Calculated properties

Fr2ReI6 (francium rhenium iodide) (No. 225)
functional: r²SCAN+rVV10
mean local plus induced spin moment per Re atom: 3 μ_B

CaBi2FeO6 (calcium bismuth iron oxide) (No. 146)
functional: r²SCAN+U
mean atomic volume: 13.9 Å³/atom